Simulation summary

crystal & symmetry & case & functional & remark & result \\
\hline
Sr$_2$PtH$_4$ & No. 139 & (001) in-plane biaxial strain of +2%, no out-of-plane cell relaxation & vdW-DF3-opt1 & - & calculated smallest direct gap 1.376 eV \\
Ta$_7$Ir & No. 139 & - & HSE03 & - & calculated band gap 0.00 eV \\
W2GaC & R3m & on the lattice of V2GaC & r²SCAN & - & lowest optical phonon at the zone centre (negative if imaginary) 114.6 cm⁻¹ \\
Rb$_3$TaS$_2$Se$_2$ & No. 42 & - & EV93 & - & mean electronic relative permittivity 3.476; long-wavelength refractive index (mean over directions) 1.864 \\
CuS & No. 186 & +2.4% biaxial strain parallel to (0001) & GGA-PBEsol & - & density of states within about 0.4 eV of the Fermi level 0.785 states/eV per atom; energy relative to the unstrained cell 7.468 meV/atom; mean in-plane stress, positive in tension 2.869 GPa \\
Hf$_4$Nb$_4$InGa & No. 65 & - & GGA-PBEsol & - & density of states within about 0.2 eV of the Fermi level 0.905 states/eV per atom; shear modulus (Hill average) 49.17 GPa; Young's modulus (Hill average) 131.6 GPa; Poisson's ratio (Hill average) 0.338; longitudinal speed of sound in a polycrystal 4.258 km/s; transverse speed of sound in a polycrystal 2.108 km/s \\
Zn$_2$SiO$_4$ & No. 121 & - & rigid-ion Morse (force field) & without LO-TO splitting & highest zone-center phonon 879 cm⁻¹ \\
Hf$_2$Bi & No. 139 & - & GGA-PBEsol & - & density of states within about 0.2 eV of the Fermi level 0.856 states/eV per atom \\
RbNaAuBi & No. 40 & - & GGA-PBEsol & - & calculated smallest direct gap 0.664 eV \\
Y$_3$InS & No. 221 & - & GGA-PBEsol & - & density of states within about 0.2 eV of the Fermi level 0.470 states/eV per atom; shear modulus (Hill average) 41.48 GPa; Young's modulus (Hill average) 104.3 GPa; elastic constant C11 181.5 GPa; elastic constant C12 17.00 GPa; elastic constant C44 25.24 GPa \\
Li$_2$O & No. 136 & -1.2% biaxial strain parallel to (110) & r²SCAN & - & energy relative to the unstrained cell 1.804 meV/atom; mean in-plane stress, positive in tension -2.647 GPa \\
Be$_3$ZnS$_2$Se$_2$ & No. 160 & -4.5% biaxial strain parallel to (0001) & HSE & - & calculated smallest direct gap 3.012 eV \\
InAl$_3$N$_3$Sb & No. 6 & - & SevenNet-0 (machine-learned potential) & doubtful: it relaxed to a cell whose proportions differ from the given one's by over 8% & volume 16.9 Å³ per atom \\
Au$_6$LiAg & No. 65 & - & BEEF-vdW & - & calculated band gap 0.00 eV \\
Cs$_2$RbKCl$_2$F$_2$ & No. 10 & - & PBEsol+D3(BJ) & - & volume 30.2 Å³ per atom \\
PdGaSn & F-43m & - & MS-B86bl & - & density of states within about 0.2 eV of the Fermi level 0.338 states/eV per atom; mean Fermi velocity 10.53 10⁵ m/s \\
AlB$_3$N$_4$ & No. 215 & uniaxial strain ∥ [110]: -0.5% & r²SCAN & - & energy relative to the unstrained cell 0.402 meV/atom; uniaxial stress, positive in tension -3.178 GPa \\
SrAu$_2$Te$_2$ & No. 139 & - & vdW-DF3-opt2 & - & volume 26.6 Å³ per atom \\
ZnAlSbTe & No. 160 & uniaxial strain ∥ [1$\bar{1}$00]: -2% & r²SCAN & - & volume 28.8 Å³ per atom \\
Ba2CuAuO4 & P4/mmm & - & mBEEF & - & formation energy -1.80 eV per atom \\
NiZnSn$_2$O$_6$ & No. 146 & - & GGA-PBEsol & - & magnetic moment 0.20 μB per atom \\
LaRh$_2$P$_2$ & No. 139 & - & HSE & - & volume 17.4 Å³ per atom \\
Hf$_3$ON & No. 160 & - & HISS & - & calculated band gap 0.00 eV \\
RuSi2Al6 & P-62m & on the lattice of RuGa2Al6 & TM & doubtful & density of states within about 0.2 eV of the Fermi level 0.387 states/eV per atom \\
TaPt$_5$ & No. 12 & -1.5% biaxial strain parallel to (001) & GGA-PBEsol & - & lowest optical phonon at the zone centre (negative if imaginary) 107.3 cm⁻¹ \\
MoVTe$_4$ & No. 187 & - & B3LYP & doubtful & calculated band gap 0.93 eV \\
MgPbCdSnTe$_4$ & No. 10 & - & GGA-PBEsol & - & bulk modulus 49 GPa \\
AuZn & No. 51 & in the unit cell of AuAg & HSE & - & density of states within about 0.4 eV of the Fermi level 0.265 states/eV per atom; highest zone-centre vibration of the computed cell 125.6 cm⁻¹ \\
FeNi$_5$ & No. 189 & - & MACE-MPA-0 (machine-learned potential) & - & lowest optical phonon at the zone centre (negative if imaginary) 144.2 cm⁻¹ \\
In2Ga2S3Te & Cm & - & SevenNet-0+D3(BJ) (machine-learned potential) & - & formation energy -0.55 eV per atom \\
ZrMoS$_4$ & No. 8 & - & r²SCAN & - & calculated band gap 0.00 eV \\
orthorhombic LaYO$_3$ & - & at p = 9 GPa & r²SCAN+D3(BJ)-ATM & - & calculated band gap 5.04 eV \\